AgMgZn₄ [#174] by MACE-MPA-0 (machine-learned potential) -> bulk modulus 59 GPa
TiAg₃Te₄ [#215] by GGA-PBEsol -> energy of formation -0.23 eV per atom
Hf3VSi4 [Pmmm] by GGA-PBEsol (remark: without LO-TO splitting) -> top optical phonon 363 cm⁻¹
Ba₃STe₂ [#164] by evGW0@r2SCAN -> calculated smallest direct gap 3.356 eV
Ti₄InC₂S [#187] by MS0 -> energy of formation -1.03 eV per atom
YAlO₃ [#11] by HSE -> calculated smallest direct gap 6.203 eV
Cd₅ZnSeS₃Te₂ [#8], (010) in-plane biaxial strain of -3% by HISS+SOC -> volume 26.8 Å³ per atom
BSiPN₄ [#146] by HSE -> calculated smallest direct gap 6.107 eV
Ba₆ZrTe₃Se₅ [#42] by r²SCAN -> mean electron mass 0.71 electron masses
TaCo₂Ga [#225], (001) in-plane biaxial strain of -2.4% by r²SCAN -> lowest optical phonon at the zone centre (negative if imaginary) 177.3 cm⁻¹
Ti6PdPt [Pm-3] by HISS -> transverse speed of sound in a polycrystal 2.410 km/s, elastic Debye temperature 323.1 K
Ca3AgAl3Sn2 [P-62m] by TM (remark: doubtful: it includes the strain energy of another functional's geometry) -> energy of formation -0.44 eV per atom
MgP2 [I4122] by GGA-PBEsol (remark: doubtful) -> mean electronic relative permittivity 9.140, long-wavelength refractive index (mean over directions) 3.023
Pt₅SnP [#123] by PET-OMat-S (machine-learned potential) (remark: without LO-TO splitting) -> top optical phonon 327 cm⁻¹
ordered In₀.₂Al₀.₈Sb [#44], under biaxial strain of +3% in the (001) plane, other dimensions fixed by r²SCAN -> mean distance to the nearest neighbour 2.738 Å, shortest distance from In to its first shell of neighbours 2.849 Å, longest distance from In to its first shell of neighbours 2.884 Å
Sr3SeTe2 [P-3m1] by MS2 -> calculated smallest direct gap 2.752 eV